Simulation summary

LaPdPb<sub>2</sub> (space group Cmcm, orthorhombic) (fixed LaPdSn<sub>2</sub> cell) was studied in r2SCAN+SOC, where its density of electronic states g(E) within roughly 0.2 eV on either side of the Fermi level equals 0.414 states/eV per atom.
Within HSE06 hybrid DFT, LiEuBi (space group P6<sub>3</sub>/mmc, hexagonal) (fixed LiBaBi cell) (remark: doubtful) is found to have a calculated electronic band gap of 0.44 eV.